Computed values

At the LDA level, the point defect P_Te (next to 6 Te) in PbTe3 in #129 (1/24 substitution) (remark: doubtful: it includes the strain energy of another functional's geometry) shows a ΔE_sub of 1.0 eV.

At the AM05 level, a neutral S vacancy in Zn4STe3 in Amm2 (32-atom cell) shows a theoretical widest gap in the density of states around EF of 0.996 eV and a theoretical energy gap between occupied and unoccupied states of 0.996 eV.

According to N12, the (010) surface of Hg2InSe in C2/m (10.2 Å film) has an electron affinity (EA) of 4.1 eV.

At the HSE06 level, the point defect Au_Hf in OII-hafnium dioxide (1/8 substitution) (remark: doubtful: the cell isn't fully relaxed) shows a theoretical widest gap in the density of states around EF of 2.158 eV, a theoretical energy gap between occupied and unoccupied states of 1.697 eV, a total spin magnetic moment of the cell of 1 μB and a highest spin moment of any atom of 0.350 μB. As measured, undoped HfO2 (phase not stated) has a band gap of 5.6 eV.

At the mBJ level, the point defect W_Te in InSiTe3 in #162 (1/18 substitution) (remark: doubtful: the moment doesn't fit the electron count, so bands are partly filled on this k-mesh) shows a total spin magnetic moment of the cell of 0.795 μB and a highest spin moment of any atom of 0.843 μB.

At the PET-OMat-S+D3(BJ) (machine-learned potential) level, In7GaGeP7 in P1 (far pair) shows a pair interaction energy (negative = attractive) of 0.171 eV.

At the r2SCAN+rVV10 level, the point defect Co_i^0 in CaRuCoSi2 in #119 (periodic cell with 25 atoms) shows an average DOS within approximately ±0.4 eV of the Fermi level of 0.500 states/eV per atom.

At the MACE-MPA-0 (machine-learned potential) level, CuAg5ZnO8 in #71 shows a mean atomic volume of 15 Å³ per atom.

According to AM05, the point defect Pt_Au (next to 10 Au and 2 Ni) in NiAu7 in #225 (1/28 substitution) (remark: doubtful: it includes the strain energy of another functional's geometry) has a ΔE_sub of 0.0 eV.

According to r²SCAN, the point defect Ir_Rh in Heusler LiRhGa2 (1/8 substitution) has a ΔE_sub of 0.2 eV.

According to SCAN+rVV10, CaBiO2Cl(110) surface in #11 (10.2 Å thick) has a theoretical energy band gap of 3.4 eV.

At the r²SCAN level, a neutral Al vacancy in La5GaAl2 in I4/mcm (32-atom cell) shows an average outward displacement of the defect's nearest neighbors of -0.045 Å and a displacement d_max of the most displaced host atom of 0.236 Å.

According to TASK, S substituting for O (4-fold site) in BaSiP2O8 in C2/m (1 in 24) has a theoretical widest gap in the density of states around EF of 7.115 eV and a theoretical energy gap between occupied and unoccupied states of 7.115 eV.

At the HSE06 level, the point defect Se_As (site 2 of 2) in In7As2Sb5 in #1 (1/4 substitution) shows a theoretical energy gap between occupied and unoccupied states of 0.000 eV.

According to PBEsol, the point defect Al_In in Ba5InSi2 in #69 (1/4 substitution) has a ΔE_sub of 0.8 eV.

At the PBEsol level, ordered NaSe0.5S0.5 in #186 shows a longitudinal sound velocity vl (polycrystalline) of 3.973 km s⁻¹, a transverse sound velocity vt of the polycrystalline aggregate of 2.209 km s⁻¹ and a Debye temperature ΘD from the average sound velocity of 257.2 K.

According to vdW-DF3-opt2, the (010) surface of Nb2WRuO8 in Cmmm (10.3 Å film) (remark: doubtful: it includes the strain energy of another functional's geometry) has a surface energy γ of 1.4 J m⁻².

At the N12 level, the point defect Cu_Ga in CaRh3GaGe in #187 (1/6 substitution) (remark: doubtful: it includes the strain energy of another functional's geometry) shows a ΔE_sub of 2.0 eV.

According to HSE06, Cd2ZnSSe2(11-20) surface in #156 (6.2 Å thick) has a theoretical energy band gap of 2.6 eV.

At the PET-OMat-S (machine-learned potential) level, europium hydride bromide (EuHBr) in #129 shows a shear modulus (VRH average) of 16.46 GPa, a Hill-averaged Young's modulus of 40.12 GPa, an elastic stiffness coefficient c11 of 68.73 GPa, an elastic stiffness coefficient c12 of 19.89 GPa, an elastic stiffness coefficient c13 of 20.40 GPa and an elastic stiffness coefficient c33 of 17.31 GPa.

At the PBEsol level, the point defect Li_i^0 in fluorite plutonium(IV) oxide (periodic cell with 24 atoms) shows a total spin magnetic moment of the cell of 33 μB and a highest spin moment of any atom of 3.874 μB.

According to PBEsol, the (11-20) facet of dilead trioxide (Pb2O3) in #148 (5.8 Å thick) has a surface energy γ of 0.6 J m⁻².

According to r2SCAN+D3(BJ), a sheet of BiSbSeTe2 in Cm (1 layer) has a harmonic average of the effective mass of holes over crystal directions of 0.445 m_0.

At the PET-OMat-S (machine-learned potential) level, NiCu2Zn3 in #164 (remark: without LO-TO splitting) shows an ω_max(Γ) of 212 1/cm.

At the TM level, the (100) surface of Ta4Pt in I4/m (3.5 Å film) shows a work function of 3.7 eV.

At the r²SCAN level, HfZrGe2O8 in #2 shows a mean atomic volume of 11 Å³ per atom.

At the r2SCAN+D3(BJ) level, SnP2O6F2 in #147 shows a conduction-band effective mass of 0.74 m_0.

At the SCAN+rVV10 level, the point defect Cd_Au in Mg2AuAg in #225 (1/16 substitution) shows an average DOS within approximately ±0.4 eV of the Fermi level of 0.270 states/eV per atom.

According to r2SCAN+D3(BJ), the point defect Se_Te (site 1 of 6) in ScBi2SbTe6 in #6 (1/24 substitution) has a ΔE_sub of -0.5 eV.

At the LDA level, a two-dimensional structure of TaMoS4 in #51 (1-layer-thick film) shows a work function of 6.3 eV.

According to r²SCAN, the (110) surface of HfIr8 in I4/mmm (11.6 Å film) has an avg. NN distance rNN of 2.675 Å, a vertical distance between the film's topmost and bottommost nuclei of 9.609 Å and a shortest interatomic contact of 2.633 Å.

According to HSE06, the point defect In_Sn in BeSnPAs in #24 (1/10 substitution) has a theoretical widest gap in the density of states around EF of 1.359 eV and a theoretical energy gap between occupied and unoccupied states of 0.000 eV.